Computed values

We ran r2SCAN+rVV10 on one H2O molecule on free-standing monolayer h-BN with a four-atom hole (one N and its three neighbours) whose 6 rim atoms each carry one H and found that its ZPE correction (permeation TS minus free-gas reference) is 0.117 eV.
We ran r2SCAN+rVV10 on one H2 molecule on free-standing pristine monolayer 1H-WS2 (remark: the gas bonds to the opening on its way, and may stay there; the molecule splits and forms again on the way) and found that its ZPE correction (permeation TS minus free-gas reference) is 0.120 eV.